DFT results

[r2SCAN] ScH2 on Si(110): interface energy = 0.89 J/m²